Calculations on a Cl atom (in Cl2P; bonded to P, and to Zr of the surface; one of 2 alike) of reacted PCl3 (split into Cl2P (on O and Zr) and Cl (on Zr)) on bare monoclinic ZrO2(-111) (coverage 0.75 per nm²) with r2SCAN+rVV10 (remark: other products may be lower) yield an interatomic distance between bonded Cl and P atoms of 2.18 Å, a distance from adsorbate Cl to the bonded surface Zr atom of 2.88 Å and a height relative to the topmost heavy atom of the surface before adsorption of 1.6 Å.

With HSE06 on r2SCAN geometries, we obtain for AlSb (F-43m) with 6.25% of the Sb atoms replaced by S (1.1×10²¹ cm⁻³) (non-SOC calculation, ordered array of charge-neutral dopants, undoped r2SCAN+rVV10 cell parameters) (remark: not checked against measurements; its carriers are neither clearly free nor bound) a theoretical center of gravity of the in-gap impurity band relative to the valence-band maximum of 1.74 eV, a theoretical E_bottom(in-gap impurity band) − E_V of 1.37 eV, a theoretical upper limit of the impurity-induced band of gap states above the valence band maximum (VBM) of 1.97 eV, a fractional occupation of the impurity band in the band gap of 53 %, a weight of the in-gap impurity states on the S site of 7 % and a projection of the in-gap impurity band onto the atoms adjacent to S of 21 %.

With PBEsol ΔSCF on r2SCAN+rVV10 geometries, we obtain for a C atom (in a molecule with no bond to the surface; bonded to 3 H and C; one of 4 alike) of intact adsorbed Zr(NEtMe)4 on β-Si3N4(0001) with 6.0 NH2 and 6.0 NH per nm² (coverage 0.67 per nm²) (remark: not checked against measurements) a ΔBE(C 1s) relative to the C bonded to 3 H and C in gaseous tetrakis(ethylmethylamino)zirconium of -0.83 eV.

With optB88-vdW//rev-vdW-DF2, we obtain for the reaction SiC(CH3)(NCH3)2* → Me-amd* + Si* on Ni(111) (Me-amd: N,N'-dimethylacetamidinate) (remark: the same calculation in rev-vdW-DF2 missed its lab check; the saddle has no imaginary mode on a rigid slab) an activation energy (E_a) relative to the adsorbed reactant state of 0.11 eV.